Simulation summary

Calculations on K3TaNb2O9 (space group Cm, no. 8) (under biaxial strain of -1% in the (100) plane) with PBEsol yield a strain energy of 2.639 meV per atom and an avg. in-plane stress (+ = tension) of -3.347 GPa.
Calculations on LaBiAl2O6 (space group I-42m, no. 121) with MS2 yield a hole effective mass m_h* harmonically averaged over directions of 1.305 m_0.
With PET-OMat-S (machine-learned potential), we obtain for CrMo3N2 (space group C2/m, no. 12) an enthalpy of formation of -0.27 eV atom⁻¹.
Calculations on cubic SrHfO3 (space group Pm-3m) (at 9 GPa) with rSCAN (remark: doubtful) yield a hole effective mass m_h* harmonically averaged over directions of 1.211 m_0.
Calculations on CoNiAl2 (space group P2/m) (+0.75% biaxial strain in the (010) plane) with MACE-MPA-0 (machine-learned potential) yield a volume per atom of 12.4 A^3/atom.
With SevenNet-0 (machine-learned potential), we obtain for La2GeSiO7 (space group Cm) an enthalpy of formation of -2.92 eV atom⁻¹.
Calculations on MgZnO2 (space group R-3m, no. 166) (-1.2% uniaxial deformation along [0001]) with r2SCAN yield an electron effective mass m* of 0.29 m_0.
Calculations on Zn4Se3Te (space group Cm, no. 8) with PET-OMAD-S (machine-learned potential) yield a volume per atom of 23.7 A^3/atom.
Calculations on VTiCN (space group P4/mmm, no. 123) (+2% uniaxial deformation along [001]) with LDA yield a D(E) averaged from about 0.2 eV below to about 0.2 eV above E_F of 0.525 states/eV per atom, an average electron speed at the Fermi level of 4.959 10⁵ m/s and a σ (uniaxial, tension positive) of 12.18 GPa.
With PBEsol, we obtain for HfNbTi2Si4 (space group Pmmm) a volume per atom of 15.3 A^3/atom.
With PBE+D3(BJ), we obtain for W2TiMoSe8 (space group Pmm2, no. 25) (pressure: 1.5 GPa) a volume per atom of 19.5 A^3/atom.
With HSE06, we obtain for GaScN2 (space group P-4m2) a calculated band-gap energy of 3.18 eV.